Calculations on the 121Sb Mössbauer spectrum of CuSbOTe [Pbcm] with r2SCAN meta-GGA yield a site-averaged isomer shift δ_IS (rel. to InSb) of -6.04 mm/s.
Calculations on Sb-121 Moessbauer spectrometry of La2MnRh4Sb3 [P-4m2, #115] with r2SCAN meta-GGA yield a site-averaged isomer shift δ_IS (rel. to InSb) of 2.24 mm/s.
With r2SCAN+rVV10, we obtain for the 121Sb Mössbauer spectrum of Sr2CuAgSb2 [P-6m2] a site-averaged isomer shift δ_IS (rel. to InSb) of 1.83 mm/s.
With r2SCAN+rVV10, we obtain for Sb-121 Moessbauer spectrometry of Ba5Sb5As2 [C2/m, #12] a site-averaged isomer shift δ_IS (rel. to InSb) of -0.62 mm/s.
Calculations on Sb-121 Moessbauer spectrometry of Li2Pt3Sb2 [R3m, #160] with r2SCAN meta-GGA yield a site-averaged isomer shift δ_IS (rel. to InSb) of 1.54 mm/s.
Calculations on Sb-121 Moessbauer spectrometry of Sr2SnSb4 [P-4m2, #115] with r2SCAN+rVV10 yield a site-averaged isomer shift δ_IS (rel. to InSb) of -0.69 mm/s.
With r2SCAN+rVV10, we obtain for the 121Sb Mössbauer spectrum of Ba2AgZn3Sb4 [P-4m2] a site-averaged isomer shift δ_IS (rel. to InSb) of -0.04 mm/s.
With r2SCAN meta-GGA, we obtain for Sb-121 Moessbauer spectrometry of ZrTi6Sb6 [P6/mmm, #191] a site-averaged isomer shift δ_IS (rel. to InSb) of 1.06 mm/s.